hexagonal ordered InSe0.5S0.5 (space group P-6m2, No. 187), -2% (0001) biaxial strain | vdW-DF-C09 | hole eff. mass (directional harmonic avg.): 0.226 m_0 | energy difference ΔE with respect to the unstrained lattice: 5.695 meV per atom | average in-plane stress (σ_xx + σ_yy)/2 (tensile > 0): -1.766 GPa
trigonal C5Si3 (space group P3m1, No. 156), external pressure of 2 GPa | DFT-PBE | mass density: 3.288 g/cc | mean distance to the closest neighbouring atom: 1.740 Å | avg. NN distance at the C site (4 neighbors): 1.646 Å
rhombohedral ordered Cd0.5Zn0.5Se (space group R3m, No. 160), +3% (0001) biaxial strain | DFT-PBEsol | (0001) out-of-plane strain: -2.229 %
tetragonal GeSc2Se2Te2 (space group I-4m2, No. 119) | DFT-r2SCAN | volume: 27 Å3/atom